First-principles data

crystal	case	method	remark	binding energy of F relative to a free F atom (positive if bound), charge state +1 before and after binding [eV]
O-vacancy–F complex near the interface of SiO2 on the basal polar faces of 4H-SiC	2.6 Å deep in amorphous SiO2 measured from interface 1, SiO2 on the (0001) Si face of 4H-SiC	r2SCAN meta-GGA	one site in one model; the carrier is trapped on other atoms nearby; not checked against measurements	6.43